First-principles data

Calculations on CsV4S8 (space group C2) with r²SCAN yield a shear modulus of elasticity of 12 GPa and a modulus of elasticity of 31 GPa.